Calculated properties

With r2SCAN, we obtain for Ar trapped at a vacancy of O in RuO2 (space group P42/mnm) (Ar next to 3 Ru and 9 O) (remark: run without spin, though r2SCAN would give the crystal moments) a d_min(Ar-Ru) of 2.23 Å, a d_min(Ar-O) of 2.60 Å and a distance from Ar to the nearest ideal O lattice site (vacant) of 0.09 Å.